C₁₉H₁₆O₂ in P1̄, triclinic
functional: r²SCAN+rVV10
elastic constant (C45): 1.4 GPa
elastic constant (C46): 0.9 GPa
elastic constant (C56): 2.0 GPa

Li2Nd2Si3 in Cmcm
functional: r2SCAN
elastic constant (C44): 45.1 GPa
elastic constant (C55): 71.0 GPa
elastic constant (C66): 58.6 GPa

Y₂Pd₃Si₂ in C2/m, monoclinic
functional: r2SCAN
elastic constant (C44): 65.3 GPa
elastic constant (C55): 38.3 GPa
elastic constant (C66): 63.0 GPa
elastic constant (C15): -2.6 GPa
elastic constant (C25): -12.1 GPa
elastic constant (C35): 14.2 GPa

TlCeP₂S₆ in P2₁/c, monoclinic
functional: r2SCAN
elastic constant (C11): 35.0 GPa
elastic constant (C12): 17.4 GPa
elastic constant (C13): 14.7 GPa
elastic constant (C22): 43.3 GPa
elastic constant (C23): 25.8 GPa
elastic constant (C33): 57.7 GPa